Computed values

According to DFT (r2SCAN), SrAs2O6 (P6_3/mcm) (temperature: 300 K) has a median group velocity v_g of the heat carriers in the most thermally resistive direction of 2.4 km s⁻¹ and a median heat-carrier lifetime in the least thermally conductive direction of 19 ps.
At the DFT (r2SCAN) level, Mg2Pt3O8 (C2/m) (temperature: 600 K) shows a median group velocity v_g of the heat carriers in the most thermally resistive direction of 2.1 km s⁻¹ and a median heat-carrier lifetime in the least thermally conductive direction of 28 ps.
At the DFT (r2SCAN) level, alpha-sodium aluminum dioxide (R-3m) (temperature: 600 K) shows a median speed of heat-carrying phonons along the highest-κ direction of 3.4 km s⁻¹ and a median lifetime of heat-carrying phonons along the direction of highest thermal conductivity of 0.98 ps.
At the DFT (r2SCAN) level, Ca5Ir3O12 (P-62m) (temperature: 300 K) shows a median group velocity v_g of the heat carriers in the most thermally resistive direction of 2.4 km s⁻¹ and a median heat-carrier lifetime in the least thermally conductive direction of 25 ps.
At the r2SCAN+rVV10 level, Rb2CuVS4 (Fddd) (at 600 K) shows a median group velocity v_g of the heat carriers in the most thermally resistive direction of 1.2 km s⁻¹ and a median heat-carrier lifetime in the least thermally conductive direction of 6.2 ps.
According to DFT (r2SCAN), wurtz-stannite Li2CdGeO4 (temperature: 300 K) has a median group velocity v_g of the heat carriers in the most thermally resistive direction of 1.9 km s⁻¹ and a median heat-carrier lifetime in the least thermally conductive direction of 25 ps.
According to r2SCAN+rVV10, Ba2BiInSe5 (Cmc21) (at 300 K) has a median speed of heat-carrying phonons along the highest-κ direction of 1.3 km s⁻¹ and a median lifetime of heat-carrying phonons along the direction of highest thermal conductivity of 9.7 ps.
At the r2SCAN+rVV10 level, SiS2-type beryllium diiodide (temperature: 300 K) shows a median group velocity v_g of the heat carriers in the most thermally resistive direction of 0.94 km s⁻¹ and a median heat-carrier lifetime in the least thermally conductive direction of 11 ps.
At the r2SCAN+rVV10 level, AlSiTe3 (P-31m) (temperature: 300 K) shows a median speed of heat-carrying phonons along the highest-κ direction of 1.7 km s⁻¹ and a median lifetime of heat-carrying phonons along the direction of highest thermal conductivity of 18 ps.
According to DFT (r2SCAN), rorisite (calcium chlorofluoride) (P4/nmm) (temperature: 300 K) has a median speed of heat-carrying phonons along the highest-κ direction of 2.2 km s⁻¹ and a median lifetime of heat-carrying phonons along the direction of highest thermal conductivity of 1.8 ps.
At the DFT (r2SCAN) level, B19 MoRh (Pmma) (at 600 K) shows a median speed of heat-carrying phonons along the highest-κ direction of 1.9 km s⁻¹ and a median lifetime of heat-carrying phonons along the direction of highest thermal conductivity of 6.0 ps.
At the DFT (r2SCAN) level, Bi5CuS8 (C2) (temperature: 300 K) shows a median speed of heat-carrying phonons along the highest-κ direction of 1.3 km s⁻¹ and a median lifetime of heat-carrying phonons along the direction of highest thermal conductivity of 9.8 ps.